Calculated properties

Compound  System  Functional  Remark  Effective formation energy E_f,eff at T = 300 °C, referenced to the stoichiometric bulk [eV]
Si adatom on Ni/Si-terminated δ-Ni2Si(101)  lowest-energy termination, no surface reconstruction  RPBE  not checked against measurements  0.31